According to r2SCAN ΔSCF on HSE06 geometries, a Si atom (bonded to 4 O at 1.58 to 1.63 Å; 3.0 Å from the defect's centre; 2.9 Å into the amorphous SiO2 from the interface) at an O vacancy with added F (charge +1; 5.7 Å into the amorphous SiO2 from the interface) in a stack of amorphous SiO₂ on an amorphous InGaZnO₄ substrate (remark: atoms' shifts narrowly missed their lab check; one small model of the interface; the frozen core made Si's shifts 12% too large in test molecules) has a Si 2p BE shift (reference: mean peak position inside the amorphous SiO₂, defect absent) of -0.04 eV.

According to PBEsol ΔSCF on HSE06 geometries, a Si atom (bonded to 4 O at 1.58 to 1.69 Å; 2.6 Å from the defect's centre; 0.9 Å into the amorphous SiO2 from the interface) at an O vacancy (charge +2; 0.4 Å into the orthorhombic Hf0.5Zr0.5O2 from the interface) in a stack of o-Hf₀.₅Zr₀.₅O₂(100) on a-SiO₂ (remark: atoms' shifts narrowly missed their lab check; one small model of the interface; the alloy is an ordered stand-in; the frozen core made Si's shifts 12% too large in test molecules) has a change in the same atom's Si 2p binding energy on introducing the defect of 0.73 eV, an initial-state term of ΔEB(Si 2p) relative to the same atom in the defect-free model of 0.64 eV and a contribution of final-state screening to the silicon 2p XPS shift compared with the same atom without the defect of 0.09 eV.

At the HSE06 ΔSCF level, a Si atom (bonded to 4 Si at 2.34 to 2.43 Å; 2.3 Å from the defect's centre; 2.0 Å into the Si from the interface) at a Si vacancy (charge -1; spin moment 1 μB; 3.4 Å into the Si from the interface) in a stack of Si₀.₅Ge₀.₅ grown pseudomorphically on Si(001) (remark: atoms' shifts narrowly missed their lab check; one small model of the interface; the mean of any spin-split line; atoms move off their sites; the frozen core made Si's shifts 12% too large in test molecules; includes this model's interface dipole) shows a Si 2p binding energy minus its average over interior sites of the Si₀.₅Ge₀.₅ without the defect of -0.34 eV.

At the r2SCAN ΔSCF on HSE06 geometries level, a Si atom (bonded to 4 O at 1.58 to 1.69 Å; 2.3 Å from the defect's centre; 2.4 Å into the amorphous SiO2 from the interface at the N face (000-1) of GaN) at interstitial H (charge +1; 3.4 Å into the amorphous SiO2 from the interface at the N face (000-1) of GaN) in a stack of GaN with SiO₂ films on its polar faces (remark: atoms' shifts narrowly missed their lab check; one small model of the interface; the frozen core made Si's shifts 12% too large in test molecules) shows a change in the same atom's Si 2p binding energy on introducing the defect of 1.66 eV.

According to r2SCAN ΔSCF on HSE06 geometries, a Si atom (bonded to 4 N at 1.68 to 1.85 Å; 2.4 Å from the defect's centre; 1.6 Å into the amorphous Si3N4 from the interface at the N face (000-1) of Al0.25Ga0.75N) at an N vacancy (charge +3; 0.8 Å into the Al0.25Ga0.75N from the interface at the N face (000-1) of Al0.25Ga0.75N) in a stack of Si3N4 on the polar faces of Al0.25Ga0.75N (remark: atoms' shifts narrowly missed their lab check; one small model of the interface; a final state kept from drawing electrons into an empty level; the frozen core made Si's shifts 12% too large in test molecules) has a Si 2p BE shift (reference: mean peak position inside the amorphous Si₃N₄, defect absent) of 1.63 eV.

According to r2SCAN ΔSCF, Se on Si's site next to Te on Si's site in diamond cubic Si in Fd-3m (charge +2, atom: Si with 3 Si at 2.34 to 2.35 Å and 1 Se at 2.40 Å, 2.4 Å from the defect) (remark: such values missed their lab check; one k-point can split like atoms by about 0.3 eV; the frozen core may make Si's shifts 10 to 20% too large) has a Si 2p core-level binding energy shift from the defect-free crystal of 1.24 eV, an initial-state Si 2p binding-energy shift with respect to the pristine crystal of 1.29 eV and a final-state relaxation contribution to the Si 2p BE shift from the perfect-lattice value of -0.05 eV.

At the r2SCAN ΔSCF on HSE06 geometries level, a Si atom (bonded to 3 Si at 2.34 to 2.37 Å; 2.2 Å from the defect's centre; 3.3 Å into the Si from the interface) at a Si vacancy (charge 0; 2.1 Å into the Si from the interface) in a stack of SiO₂/Si(001) under 1.5% biaxial compressive strain (remark: atoms' shifts narrowly missed their lab check; one small model of the interface; the frozen core made Si's shifts 12% too large in test molecules) shows a change in the same atom's Si 2p binding energy on introducing the defect of -1.03 eV.

According to HSE06 ΔSCF on r2SCAN geometries, Sc on Si's site next to interstitial C in 4H-SiC in P63mc (4H polytype, charge +1, on the Si site with 4 C at 1.88 to 1.89 Å and the C site with 4 Si at 1.89 Å, atom: Si with 4 C at 1.84 to 1.88 Å, 2.6 Å from the defect) (remark: such values missed their lab check; the frozen core may make Si's shifts 10 to 20% too large) has a Si 2p binding energy shift with respect to the corresponding site in the pristine bulk of 0.82 eV and a ΔEB(Si 2p) relative to the perfect-crystal Si site average of 0.84 eV.

At the HSE06 ΔSCF level, a Si atom (bonded to 4 Si at 2.37 to 2.61 Å; 2.1 Å from the defect's centre; 6.6 Å into the Si0.75Ge0.25 from the interface) at a Ge vacancy (charge -2; 7.7 Å into the Si0.75Ge0.25 from the interface) in a stack of SiO₂ on (001)-oriented Si₀.₇₅Ge₀.₂₅ strained to match the silicon lattice (remark: atoms' shifts narrowly missed their lab check; one small model of the interface; the alloy is an ordered stand-in; the frozen core made Si's shifts 12% too large in test molecules) shows a Si 2p binding energy minus its average over interior sites of the Si₀.₇₅Ge₀.₂₅ without the defect of -0.94 eV.

According to r2SCAN ΔSCF on HSE06 geometries, a Si atom (bonded to 1 N at 1.78 Å and 3 C at 1.91 to 1.94 Å; bonded to the added N; 1.3 Å into the 4H-SiC from the interface at the C face (000-1) of 4H-SiC) at a C dangling bond (backed by three Si) with N in place of the C (charge 0; 0.9 Å into the 4H-SiC from the interface at the C face (000-1) of 4H-SiC) in a stack of SiO2 on the polar faces of 4H-SiC (remark: atoms' shifts narrowly missed their lab check; one small model of the interface; the frozen core made Si's shifts 12% too large in test molecules) has a change in the same atom's Si 2p binding energy on introducing the defect of 0.46 eV.

According to r2SCAN ΔSCF on HSE06 geometries, a Si atom (bonded to 1 O at 1.61 Å and 3 Si at 2.32 to 2.33 Å; bonded to the added O; 5.6 Å into the Si from the Si/SiO2 interface at the channel's upper face) at interstitial O (charge 0; 6.5 Å into the Si from the Si/SiO2 interface at the channel's upper face) in a stack of HfO₂ on SiO₂/Si(001) (remark: atoms' shifts narrowly missed their lab check; one small model of the interface; the frozen core made Si's shifts 12% too large in test molecules) has a change in the same atom's Si 2p binding energy on introducing the defect of 0.57 eV.

According to PBEsol ΔSCF on HSE06 geometries, a Si atom (bonded to 1 H at 1.56 Å and 3 Si at 2.30 to 2.37 Å; bonded to the added H; 2.7 Å into the Si from the interface) at interstitial H (charge +1; 2.2 Å into the Si from the interface) in a stack of Si₃N₄/Si(001) interface (remark: atoms' shifts narrowly missed their lab check; one small model of the interface; the frozen core made Si's shifts 12% too large in test molecules) has a Si 2p core-level shift relative to the mean binding energy inside defect-free Si of 0.57 eV, a Si 2p ΔBE (initial-state part, ref. mean BE inside the Si without the defect) of 0.48 eV and a final-state relaxation part of the Si 2p chemical shift vs. the average line inside defect-free silicon of 0.09 eV.